F-terminated Si(111) with one F per top-layer Si atom, etch step (*Si)3SiF + H(g) → (*Si)2SiHF + *Si• (H• breaking the Si-Si back bond), in-plane supercell area: 1.15 nm2; transition-state theory on r2SCAN+rVV10 (remark: this method missed its lab check on barriers; semilocal DFT tends to lower or remove radicals' barriers; the saddle may be that of another motion); log10 of the rate of passing over the activation barrier in s⁻¹ per available site, gas reactant at 1 Torr, 25 °C: 5.5; log10 of the rate of passing over the activation barrier in s⁻¹ per available site, gas reactant at 1 Torr, 250 °C: 5.4; log10 of the rate of passing over the activation barrier in s⁻¹ per available site, gas reactant at 1 Torr, 600 °C: 5.4
Si₀.₅Ge₀.₅(100) (2×1) reconstruction with one F on each atom of the dimers, etch step (*Ge)2GeF2 + HF(g) → (*Ge)GeF3 + *GeH (HF breaking the Ge-Ge back bond; once the site has reacted with 1 F2), in-plane supercell area: 1.22 nm2; transition-state theory on rev-vdW-DF2//r2SCAN+rVV10 (remark: r2SCAN+rVV10 missed its lab check on barriers; one random arrangement of the alloy); log10 of the rate of passing over the activation barrier in s⁻¹ per available site, gas reactant at 1 Torr, 25 °C: -18.0; log10 of the rate of passing over the activation barrier in s⁻¹ per available site, gas reactant at 1 Torr, 250 °C: -9.0; log10 of the rate of passing over the activation barrier in s⁻¹ per available site, gas reactant at 1 Torr, 600 °C: -4.1; log10 of the surface reaction rate constant in s⁻¹ at 25 °C, from the adsorbed state: -15.2; log10 of the surface reaction rate constant in s⁻¹ at 250 °C, from the adsorbed state: -3.2; log10 of the surface reaction rate constant in s⁻¹ at 600 °C, from the adsorbed state: 3.1
β-Si3N4(0001) with 6.0 OH and 6.0 NH per nm², etch step (*N)2(*NH)SiF + HF(g) → (*N)2SiF2···*NH2 (HF adding across the Si-N back bond (to *NH)), 1.50 nm² cell; transition-state theory on rev-vdW-DF2//r2SCAN+rVV10 (remark: r2SCAN+rVV10 missed its lab check on barriers; the surface is metastable, as it has a lower form); log₁₀[r(1 Torr, 25 °C)/s⁻¹] for reaction from the gas phase (r per free site): -10.5; log₁₀[r(1 Torr, 250 °C)/s⁻¹] for reaction from the gas phase (r per free site): -5.0; log₁₀[r(1 Torr, 600 °C)/s⁻¹] for reaction from the gas phase (r per free site): -2.0; log10 k (k in s⁻¹, reaction from the adsorbed state, 25 °C): -6.4; log10 k (k in s⁻¹, reaction from the adsorbed state, 250 °C): 1.6; log10 k (k in s⁻¹, reaction from the adsorbed state, 600 °C): 5.7
Si(001) 2×1 surface, H-terminated away from the reaction site, with one C atom in the nearest top-layer site of the same kind not bonded to the reaction site, reaction SiHCl3(g) → SiHCl2* + Cl* (dissociative adsorption) at the two atoms of one dimer (bare Si and bare Si), 2.36 nm² simulation cell; transition-state theory on r2SCAN+rVV10 (remark: this method missed its lab check on barriers); log10 of the gas-surface reaction rate in s⁻¹ per free site at a reactant gas pressure of 1 Torr and 400 °C: 1.9; log10 of the gas-surface reaction rate in s⁻¹ per free site at a reactant gas pressure of 1 Torr and 600 °C: 1.8; log10 of the gas-surface reaction rate in s⁻¹ per free site at a reactant gas pressure of 1 Torr and 800 °C: 1.8; log10 of the gas-surface reaction rate in s⁻¹ per free site at a reactant gas pressure of 1 Torr and 1000 °C: 1.8; log10 of the surface reaction rate constant in s⁻¹, starting from the adsorbed state, at 400 °C: 10.0; log10 of the surface reaction rate constant in s⁻¹, starting from the adsorbed state, at 600 °C: 10.4
hydroxylated α-cristobalite SiO₂(101) (4.9 OH/nm², single silanols), etch step (*O)3SiH + HF(g) → (*O)3SiF + H2(g) (HF replacing H), lateral cell size: 1.63 nm²; transition-state theory on RPBE//r2SCAN+rVV10 (remark: r2SCAN+rVV10 missed its lab check on barriers); log₁₀[r(1 Torr, 250 °C)/s⁻¹] for reaction from the gas phase (r per free site): -10.9; log₁₀[r(1 Torr, 600 °C)/s⁻¹] for reaction from the gas phase (r per free site): -5.4; log10 k (k in s⁻¹, reaction from the adsorbed state, 25 °C): -17.2; log10 k (k in s⁻¹, reaction from the adsorbed state, 250 °C): -4.4; log10 k (k in s⁻¹, reaction from the adsorbed state, 600 °C): 2.4
Ge(111), with one H on each top Ge atom, etch step (*Ge)3GeH + HCl(g) → (*Ge)3GeCl + H2(g) (HCl replacing H), 1.25 nm² cell; transition-state theory on HSE06-D3(BJ)//r2SCAN+rVV10 (remark: r2SCAN+rVV10 missed its lab check on barriers); log₁₀[r(1 Torr, 25 °C)/s⁻¹] for reaction from the gas phase (r per free site): -14.8; log₁₀[r(1 Torr, 250 °C)/s⁻¹] for reaction from the gas phase (r per free site): -6.8; log₁₀[r(1 Torr, 600 °C)/s⁻¹] for reaction from the gas phase (r per free site): -2.4; log10 k (k in s⁻¹, reaction from the adsorbed state, 25 °C): -8.7; log10 k (k in s⁻¹, reaction from the adsorbed state, 250 °C): 0.4
clean Si₀.₂₅Ge₀.₇₅(001)-(2×1) surface, pseudomorphically strained to Si (−3.0% strain), reaction SiH4(g) → SiH3* + H* (dissociative adsorption) at the two atoms of one dimer (bare Si and bare Si), 2.36 nm² simulation cell; transition-state theory on r2SCAN+rVV10 (remark: this method missed its lab check on barriers; one random arrangement of the alloy); log10 of the gas-surface reaction rate in s⁻¹ per free site at a reactant gas pressure of 1 Torr and 300 °C: 3.0; log10 of the gas-surface reaction rate in s⁻¹ per free site at a reactant gas pressure of 1 Torr and 400 °C: 3.0; log10 of the gas-surface reaction rate in s⁻¹ per free site at a reactant gas pressure of 1 Torr and 500 °C: 3.0; log10 of the surface reaction rate constant in s⁻¹, starting from the adsorbed state, at 300 °C: 9.6; log10 of the surface reaction rate constant in s⁻¹, starting from the adsorbed state, at 400 °C: 9.9; log10 of the surface reaction rate constant in s⁻¹, starting from the adsorbed state, at 500 °C: 10.2
bare alpha-Al₂O₃(0001), etch step CH3Cl(g) → CH3 (on 1 O) + Cl (on 1 Al) (CH3Cl breaking its C-Cl bond), in-plane supercell area: 1.37 nm2; transition-state theory on rev-vdW-DF2//r2SCAN+rVV10 (remark: not checked against measurements); log10 of the rate of passing over the activation barrier in s⁻¹ per available site, gas reactant at 1 Torr, 250 °C: -1.7; log10 of the rate of passing over the activation barrier in s⁻¹ per available site, gas reactant at 1 Torr, 600 °C: -0.4; log10 of the surface reaction rate constant in s⁻¹ at 25 °C, from the adsorbed state: -6.2; log10 of the surface reaction rate constant in s⁻¹ at 250 °C, from the adsorbed state: 1.5; log10 of the surface reaction rate constant in s⁻¹ at 600 °C, from the adsorbed state: 5.7
clean (112̄0)-oriented AlN surface, reaction SiH4(g) → SiH3* + H* (dissociative adsorption; SiH3 goes to the N atom and H to the Al atom) at two bonded surface atoms (bare Al and bare N), 1.07 nm² simulation cell; transition-state theory on r2SCAN+rVV10 (remark: this method missed its lab check on barriers); log10 of the gas-surface reaction rate in s⁻¹ per free site at a reactant gas pressure of 1 Torr and 1100 °C: 4.6; log10 of the gas-surface reaction rate in s⁻¹ per free site at a reactant gas pressure of 1 Torr and 1350 °C: 4.3; log10 of the gas-surface reaction rate in s⁻¹ per free site at a reactant gas pressure of 1 Torr and 1600 °C: 4.1; log10 of the surface reaction rate constant in s⁻¹, starting from the adsorbed state, at 1100 °C: 12.5; log10 of the surface reaction rate constant in s⁻¹, starting from the adsorbed state, at 1350 °C: 12.5; log10 of the surface reaction rate constant in s⁻¹, starting from the adsorbed state, at 1600 °C: 12.5
amorphous form of HfF₄, ligand transfer F* + SiCl2(CH3)2 → Cl* + SiFCl(CH3)2, which hands Cl to a top Hf atom (originally bonded to 6 F), in-plane supercell area: 1.39 nm2; transition-state theory on HSE06-D3(BJ)//r2SCAN+rVV10 (remark: r2SCAN+rVV10 missed its lab check on barriers; one site of one small amorphous model); log10 of the rate of passing over the activation barrier in s⁻¹ per available site, gas reactant at 1 Torr, 150 °C: 0.3; log10 of the rate of passing over the activation barrier in s⁻¹ per available site, gas reactant at 1 Torr, 250 °C: 0.2; log10 of the rate of passing over the activation barrier in s⁻¹ per available site, gas reactant at 1 Torr, 350 °C: 0.2; log10 of the surface reaction rate constant in s⁻¹ at 150 °C, from the adsorbed state: 4.2; log10 of the surface reaction rate constant in s⁻¹ at 250 °C, from the adsorbed state: 5.8; log10 of the surface reaction rate constant in s⁻¹ at 350 °C, from the adsorbed state: 6.8
H-covered (0001) surface of GaN, reaction GaCl(g) + H* → GaHCl* (insertion in a surface bond) at a surface Ga atom, 75% H coverage of the top-layer atoms, lateral cell area 1.05 nm²; transition-state theory on ωB97M-V//r2SCAN+rVV10 (remark: not checked against measurements); log10 of the gas-surface reaction rate in s⁻¹ per free site at a reactant gas pressure of 1 Torr and 700 °C: -0.5; log10 of the gas-surface reaction rate in s⁻¹ per free site at a reactant gas pressure of 1 Torr and 900 °C: 0.0; log10 of the gas-surface reaction rate in s⁻¹ per free site at a reactant gas pressure of 1 Torr and 1100 °C: 0.3; log10 of the surface reaction rate constant in s⁻¹, starting from the adsorbed state, at 700 °C: 1.9; log10 of the surface reaction rate constant in s⁻¹, starting from the adsorbed state, at 900 °C: 3.8; log10 of the surface reaction rate constant in s⁻¹, starting from the adsorbed state, at 1100 °C: 5.2
clean GaAs(001)-c(4×4)α, reaction AsH3(g) → AsH2* + H* (dissociative adsorption; AsH2 goes to the Ga atom and H to the As atom) at the two atoms of one dimer (bare Ga and bare As), the dimer is the middle one of its block, 1.28 nm² cell; transition-state theory on rev-vdW-DF2//r2SCAN+rVV10 (remark: r2SCAN+rVV10 missed its lab check on barriers); log10 of the gas-surface reaction rate in s⁻¹ per free site at a reactant gas pressure of 1 Torr and 400 °C: -2.4; log10 of the gas-surface reaction rate in s⁻¹ per free site at a reactant gas pressure of 1 Torr and 550 °C: -1.4; log10 of the gas-surface reaction rate in s⁻¹ per free site at a reactant gas pressure of 1 Torr and 700 °C: -0.7; log10 of the surface reaction rate constant in s⁻¹, starting from the adsorbed state, at 400 °C: 4.7; log10 of the surface reaction rate constant in s⁻¹, starting from the adsorbed state, at 550 °C: 6.1; log10 of the surface reaction rate constant in s⁻¹, starting from the adsorbed state, at 700 °C: 7.2
bare α-MoO3(010), ligand transfer O* + CF4 → O-CF3* + F*, which hands F to a top Mo atom (originally bonded to 6 O), 1.29 nm² cell; transition-state theory on RPBE//r2SCAN+rVV10 (remark: not checked against measurements; the slab may be too thin); log10 of the rate of passing over the activation barrier in s⁻¹ per available site, gas reactant at 1 Torr, 150 °C: -41.8; log10 of the rate of passing over the activation barrier in s⁻¹ per available site, gas reactant at 1 Torr, 250 °C: -33.4; log10 of the rate of passing over the activation barrier in s⁻¹ per available site, gas reactant at 1 Torr, 350 °C: -27.6